Computed values

Sb4Se3SI4 (space group Pm)
functional: PBE+D3
energy of mixing from SbSeI and SbSI in the Pnma structure: 1.925 meV/atom